Calculations on Ga on Al's site next to Zn on Al's site in alpha-Al2O3 (R-3c) (charge +1, spin 1, about C1 symmetry, nucleus: Al with 6 O at 1.83 to 1.99 Å, 1.89 Å from the atom with the most spin) with HSE06 hybrid DFT (remark: HSE06, which gave the structure, may spread the hole too far) yield a ²⁷Al quadrupolar coupling constant of -2.60 MHz, a ηQ of 0.20, a spin density integrated over the atom's Voronoi cell of -0.007 electrons, a site-projected net spin of s character (PAW sphere) of -0.003 electrons, an integrated p spin density inside the atomic PAW sphere of -0.004 electrons and a Nd↑ − Nd↓ in the atom's PAW sphere of -0.001 electrons.

Calculations on Ga on Al's site next to Zr on Al's site in wurtzite AlN (P63mc) (charge 0, spin 1/2, about Cs symmetry, nucleus: Al with 4 N at 1.85 to 1.90 Å, 3.21 Å from the atom with the most spin, mean of 2 alike) with r2SCAN on HSE06 geometries (remark: the sign means little, as η is near 1) yield a ²⁷Al quadrupolar coupling constant of 2.26 MHz.